According to PBEsol, AlB2-type yttrium disilicide has a ΔHf of -0.62 eV per atom.
According to optB86b-vdW, ordered VMo₀.₂₅W₀.₇₅ [Fmmm, no. 69] (remark: doubtful: it includes the strain energy of another functional's geometry) has a ΔHf of -0.07 eV per atom.
At the LDA level, HfSe₅ [Cmcm, no. 63] (remark: doubtful: it includes the strain energy of another functional's geometry) shows a ΔHf of -0.68 eV per atom.
According to LDA, Fe₇Ga [Fm3̄m, no. 225] (remark: doubtful: it includes the strain energy of another functional's geometry) has a ΔHf of 0.12 eV per atom.
At the PBEsol level, Ba2SH2 [I4/mmm] shows a ΔHf of -1.13 eV per atom.
At the PBEsol level, Sr₂Si₃GeO₁₀ [P1̄, no. 2] shows a ΔHf of -2.74 eV per atom.
At the HSE06 level, PbSc₂SnO₆ [R3, no. 146] (remark: doubtful: it includes the strain energy of another functional's geometry) shows a ΔHf of -2.53 eV per atom.
At the HSE06 level, YGa₂Ge₂ [I4/mmm, no. 139] shows a ΔHf of -0.25 eV per atom.
According to HSE06, CsAuC2 [P4/mmm] has a ΔHf of 0.14 eV per atom.
According to RPA@r2SCAN, TiMoN2 [Pnnm] (remark: doubtful: it includes the strain energy of another functional's geometry) has a ΔHf of -0.98 eV per atom.
At the PET-OMat-S (machine-learned potential) level, SnSi₅C₆ [P4̄m2, no. 115] shows a ΔHf of -0.03 eV per atom.
According to r2SCAN, H₂MgO₂ [Cm, no. 8] has a ΔHf of -1.86 eV per atom. When H2MgO2 (trigonal, P-3m1) is measured, the formation enthalpy is -924.7 kJ/mol, or -1.917 eV/atom (298 K).
According to r2SCAN+D3(BJ)-ATM, hafnium germanate [C2/m, no. 12] (remark: doubtful: it includes the strain energy of another functional's geometry) has a ΔHf of -2.72 eV per atom.
At the PET-OMat-S (machine-learned potential) level, Y3Ru2Ni [P4/mmm] shows a ΔHf of -0.34 eV per atom.
At the PBEsol level, In₄GeSb₂Se [I4̄2m, no. 121] shows a ΔHf of -0.12 eV per atom.
At the WC level, SrMnCoP₂ [I4̄m2, no. 119] (remark: doubtful: it includes the strain energy of another functional's geometry) shows a ΔHf of -0.90 eV per atom.